HfPdAu<sub>2</sub> (Pmmn) by r²SCAN → ρ 16.41 g/cc, energy relative to the most stable decomposition products -13 meV per atom, cohesive energy 4.98 eV/atom, DOS(E<sub>F</sub>) 0.39 per eV per atom
Ba3MoO6 (P21/c), no spin by r²SCAN → ρ 6.20 g/cc, cohesive energy 5.70 eV/atom
SrInI<sub>3</sub> (Cmcm) by r2SCAN+rVV10 → ρ 4.60 g/cc, energy relative to the most stable decomposition products 22 meV per atom, cohesive energy 3.12 eV/atom
samarium dititanate (Fd-3m) by r²SCAN → ρ 6.31 g/cc, energy relative to the most stable decomposition products 28 meV per atom
Gd<sub>2</sub>BiN (P4/nmm) by r²SCAN → ρ 9.22 g/cc, energy relative to the most stable decomposition products 5 meV per atom, cohesive energy 5.21 eV/atom, DOS(E<sub>F</sub>) 0.07 per eV per atom
Hf<sub>3</sub>GeN<sub>2</sub> (P6<sub>3</sub>/mmc) by r²SCAN → ρ 12.68 g/cc, energy relative to the most stable decomposition products 96 meV per atom, cohesive energy 6.89 eV/atom, DOS(E<sub>F</sub>) 0.28 per eV per atom
Cu<sub>2</sub>InGaTe<sub>4</sub> (I-4) by r²SCAN → ρ 5.92 g/cc, energy relative to the most stable decomposition products 4 meV per atom, cohesive energy 3.11 eV/atom
Ba<sub>3</sub>SrAg<sub>4</sub> (Pm) by r²SCAN → ρ 5.50 g/cc, energy relative to the most stable decomposition products 4 meV per atom, DOS(E<sub>F</sub>) 0.66 per eV per atom
VSe<sub>5</sub> (Cmcm) by r2SCAN+rVV10 → ρ 5.17 g/cc, energy relative to the most stable decomposition products 15 meV per atom, cohesive energy 3.49 eV/atom, DOS(E<sub>F</sub>) 0.02 per eV per atom
Mg<sub>4</sub>Zn<sub>12</sub>SeS<sub>15</sub> (R3m) by r²SCAN → ρ 3.65 g/cc, energy relative to the most stable decomposition products 21 meV per atom, cohesive energy 3.34 eV/atom
C15 LaMg<sub>2</sub> by r²SCAN → ρ 3.66 g/cc, energy relative to the most stable decomposition products -7 meV per atom, cohesive energy 2.60 eV/atom, DOS(E<sub>F</sub>) 0.74 per eV per atom [experiment: density = 3.677 g/cm³]
RbAu<sub>3</sub>Ge<sub>2</sub> (Pmmn) by r²SCAN → ρ 9.13 g/cc, energy relative to the most stable decomposition products -6 meV per atom, cohesive energy 3.34 eV/atom, DOS(E<sub>F</sub>) 0.14 per eV per atom
Ca2GaGeN (P21/m) by r2SCAN+rVV10 → ρ 3.94 g/cc, energy relative to the most stable decomposition products -20 meV per atom, cohesive energy 4.14 eV/atom
SbO(PO<sub>4</sub>) (C2/c) by r2SCAN+rVV10 → ρ 4.49 g/cc, energy relative to the most stable decomposition products -106 meV per atom, cohesive energy 4.93 eV/atom
Ti<sub>12</sub>Ga<sub>3</sub>Ge (Pmmm) by r²SCAN → ρ 5.48 g/cc, energy relative to the most stable decomposition products 22 meV per atom, cohesive energy 4.65 eV/atom, DOS(E<sub>F</sub>) 0.88 per eV per atom
Mg<sub>4</sub>TeSe<sub>3</sub> (R3m) by r²SCAN → ρ 3.42 g/cc, energy relative to the most stable decomposition products 24 meV per atom, cohesive energy 3.43 eV/atom
L10 FeNi (P4/mmm) by r²SCAN → ρ 8.55 g/cc, energy relative to the most stable decomposition products -7 meV per atom, cohesive energy 4.75 eV/atom, DOS(E<sub>F</sub>) 0.61 per eV per atom [experiment: FeNi (tetrataenite, P4/mmm): density = 8.28 g/cm³]
Cr2TcSe4 (#12) by r2SCAN+rVV10 → ρ 6.50 g/cc, energy relative to the most stable decomposition products 83 meV per atom, cohesive energy 4.19 eV/atom, DOS(E<sub>F</sub>) 0.13 per eV per atom
CaPb(BO3)2 (R-3), no spin by r²SCAN → ρ 5.20 g/cc, cohesive energy 5.76 eV/atom
CdZn3S4 (I-42m) by r2SCAN+rVV10 → ρ 4.39 g/cc, energy relative to the most stable decomposition products 10 meV per atom, cohesive energy 3.25 eV/atom
ScGa<sub>3</sub>N<sub>4</sub> (Cm) by r²SCAN → ρ 5.31 g/cc, energy relative to the most stable decomposition products 135 meV per atom, cohesive energy 4.86 eV/atom
Hf4ZrN6 (Cmcm) by r²SCAN → ρ 11.26 g/cc, energy relative to the most stable decomposition products 24 meV per atom, cohesive energy 7.33 eV/atom, DOS(E<sub>F</sub>) 0.23 per eV per atom
Sr<sub>16</sub>Cr<sub>7</sub>TiSb<sub>8</sub>O<sub>48</sub> (I4/m) by r2SCAN+U → ρ 5.98 g/cc, energy relative to the most stable decomposition products 11 meV per atom, DOS(E<sub>F</sub>) 0.06 per eV per atom
HgSn<sub>3</sub>SbAs (P2<sub>1</sub>/m) by r2SCAN+rVV10 → ρ 7.90 g/cc, energy relative to the most stable decomposition products 69 meV per atom, cohesive energy 2.80 eV/atom, DOS(E<sub>F</sub>) 0.40 per eV per atom
Y<sub>4</sub>Cu<sub>4</sub>W<sub>7</sub>O<sub>29</sub>(SeO<sub>3</sub>) (P1) by HSE → ρ 7.02 g/cc, energy relative to the most stable decomposition products 80 meV per atom
NaCaAs (P4/nmm) by r2SCAN+rVV10 → ρ 2.58 g/cc, energy relative to the most stable decomposition products 137 meV per atom, cohesive energy 3.05 eV/atom
CaTi<sub>3</sub>O<sub>7</sub> (Pnma) by r2SCAN+U → ρ 3.37 g/cc, energy relative to the most stable decomposition products 100 meV per atom
KP<sub>3</sub>O<sub>8</sub> (P-3) by r²SCAN → ρ 2.90 g/cc, energy relative to the most stable decomposition products 11 meV per atom, cohesive energy 5.06 eV/atom
Ba<sub>4</sub>ZrN<sub>4</sub> (P-1) by r²SCAN → ρ 5.69 g/cc, energy relative to the most stable decomposition products 20 meV per atom, cohesive energy 4.68 eV/atom
huntite (CaMg<sub>3</sub>(CO<sub>3</sub>)<sub>4</sub>) by r²SCAN → ρ 2.89 g/cc, energy relative to the most stable decomposition products 5 meV per atom, cohesive energy 5.85 eV/atom [experiment: density = 2.88 g/cm³ (huntite, 299 K, X-ray)]
Ca2Pd2Pt2P3 (I-4m2) by r²SCAN → ρ 8.02 g/cc, energy relative to the most stable decomposition products -13 meV per atom, cohesive energy 4.83 eV/atom, DOS(E<sub>F</sub>) 0.34 per eV per atom
Zn<sub>3</sub>TeSe<sub>2</sub> (Cc) by r²SCAN → ρ 5.42 g/cc, energy relative to the most stable decomposition products 15 meV per atom, cohesive energy 2.69 eV/atom